First-principles data

Si vacancy with added 2 H near the interface of pseudomorphic Si0.5Ge0.5 on Si(001), 3.4 Å into the Si from interface 1 | TASK (remark: one site in one model; the same calculation in HSE06 missed its lab check) | transition level above valence band of Si0.5Ge0.5 (0/-1): 0.31 eV
interstitial H near the interface of SiO2 on Si0.5Ge0.5(001) strained to Si, 4.0 Å into the Si0.5Ge0.5 from interface 2, bonded to 2 Si at charge +1, bonded to 1 Si at charge -1 | TASK (remark: one site in one model; a metastable level in HSE06; its depth differs with its charge; the same calculation in HSE06 missed its lab check) | transition level above valence band of Si0.5Ge0.5 (+1/0): 0.40 eV